DFT results

formula & method & conduction-band offset (second layer minus the first layer) [eV] & valence-band offset (first layer minus the second layer) [eV] & calculated E_g(first layer) [eV] & calculated E_g(second layer) [eV] \\
\hline
Si0.5625Ge0.4375/Ge on Si(001) & HSE06 + spin-orbit coupling & 0.245 & -0.606 & 0.816 & 0.455 \\
GaAsSb (43.75% Sb)/GaAsSb (81.25% Sb) heterojunction on InP(001) & HSE06 + spin-orbit coupling & 0.253 & -0.314 & 0.690 & 0.630 \\